{"formula": "FeCo5Ga2", "sg": "I4/mmm", "xc": "r²SCAN", "compression modulus [GPa]": 180}